Computed values

compound	system	functional	remark	ΔE_ads for the molecularly adsorbed state (negative = stable) [eV]
amorphous SiO2 with 4.1×10¹⁴ OH/cm²	methoxo(methyl)bis(methylcyclopentadienyl)hafnium adsorbed on a full inhibitor layer of acetic acid (bound by AcOH + OH* → C2H3O2* + H2O; 3.4 per nm²), less one molecule per cell,, 1.45 nm² cell	rev-vdW-DF2//r2SCAN+rVV10	not checked against measurements; one patch of a glass that a learned potential made; the slab has a lower form	-0.98